DFT results

crystal & symmetry & case & functional & result \\
\hline
Y3PdZn3Si2 & No. 157 & neutral V_Zn, 27 atoms per supercell & PBEsol & DOS within ~0.4 eV of EF 0.435 states/eV per atom \\
PdAsO4 & No. 109 & Sn_As, 1 in every 6 substituted & OFR2 & DOS within ~0.4 eV of EF 0.301 states/eV per atom \\
Sr7Bi3O2 & No. 139 & Ba_Sr (site 3 of 3), 1 in every 14 substituted & HSE06 & DOS within ~0.4 eV of EF 0.374 states/eV per atom \\
Mg14ZrNi & No. 187 & neutral V_Mg (next to 10 Mg and 2 Zr), 32 atoms per supercell & optB88-vdW & DOS within ~0.4 eV of EF 0.538 states/eV per atom \\
L12 Pt3Sn & No. 221 & - & r2SCAN+rVV10 & DOS within ~0.4 eV of EF 0.316 states/eV per atom \\
Mo2NiAl9 & No. 1 & neutral Al_Mo (next to 9 Al and 3 Ni), 36 atoms per supercell & PBEsol & DOS within ~0.4 eV of EF 0.335 states/eV per atom \\
La2Rh2Pd4B & No. 123 & In_Pd (13-fold site), 1 in every 16 substituted & HSE12s & DOS within ~0.4 eV of EF 0.083 states/eV per atom \\
ordered Hf0.25Zr0.25Ti0.5Si2 & No. 6 & Ag_Ti (site 1 of 2), 1 in every 4 substituted & PBEsol & DOS within ~0.4 eV of EF 0.274 states/eV per atom \\
Pt8PdAl2 & P-1 & neutral Al vacancy, 33-atom cell & r2SCAN+rVV10 & DOS within ~0.4 eV of EF 0.741 states/eV per atom \\
ordered TiSnS0.5Se3.5 & No. 8 & - & r²SCAN & DOS within ~0.4 eV of EF 0.261 states/eV per atom \\
Sn3Si2 & Imma & neutral Sn-on-Si antisite (site 1 of 2), 30-atom cell & r²SCAN & DOS within ~0.4 eV of EF 0.074 states/eV per atom \\
Y8SiBi3Te4 & No. 166 & - & AM05 & DOS within ~0.4 eV of EF 0.373 states/eV per atom \\
Mg3ZrPt2 & No. 26 & neutral Mg_Pt (next to 5 Mg and 4 Zr), 24 atoms per supercell & rev-vdW-DF2 & DOS within ~0.4 eV of EF 0.510 states/eV per atom \\
beta-W-type Nb3In & - & - & r2SCAN+rVV10 & DOS within ~0.4 eV of EF 1.242 states/eV per atom \\
MoVSn2S8 & P3m1 & Te substituting for S (site 2 of 8), 1 in 32 & LDA & DOS within ~0.4 eV of EF 0.359 states/eV per atom; net μ_spin per cell 2.489 Bohr magnetons; maximum site-projected spin moment 0.627 Bohr magnetons \\
Ge6SiC & R3m & neutral Si vacancy, 32-atom cell & PBEsol & DOS within ~0.4 eV of EF 0.178 states/eV per atom \\
Y3AgIn3Ge2 & No. 157 & neutral Ag_i, 27 atoms per supercell & HSEsol & DOS within ~0.4 eV of EF 0.358 states/eV per atom \\
Pt2S3 & No. 166 & neutral V_S (site 1 of 3), 30 atoms per supercell & r2SCAN+D3(BJ)+SOC & DOS within ~0.4 eV of EF 0.304 states/eV per atom \\
Ca2IrGaO6 & No. 12 & Al_Ga, 1 in every 4 substituted & r2SCAN+rVV10 & DOS within ~0.4 eV of EF 0.319 states/eV per atom; spin polarisation in the vicinity of the Fermi level -79.47 %; net μ_spin per cell 7.998 Bohr magnetons; maximum site-projected spin moment 0.934 Bohr magnetons \\
fluorite-type PtSn2 & No. 225 & vanadium substituting for platinum, 1 in every 8 substituted & PBEsol & DOS within ~0.4 eV of EF 0.392 states/eV per atom; spin polarisation in the vicinity of the Fermi level 9.43 %; net μ_spin per cell 2.16 Bohr magnetons; maximum site-projected spin moment 1.644 Bohr magnetons \\
Mg2Cu3Zn & No. 194 & - & PBEsol & DOS within ~0.4 eV of EF 0.346 states/eV per atom \\
WFe4Zn & No. 216 & - & vdW-DF & DOS within ~0.4 eV of EF 0.862 states/eV per atom; spin polarisation in the vicinity of the Fermi level -5.09 %; maximum site-projected spin moment 1.779 Bohr magnetons \\
Pt2Pd4B & No. 70 & - & HSE06 & DOS within ~0.4 eV of EF 0.611 states/eV per atom \\
SrPtZn & No. 187 & Hg_Zn, 1 in every 8 substituted & PBEsol & DOS within ~0.4 eV of EF 0.406 states/eV per atom \\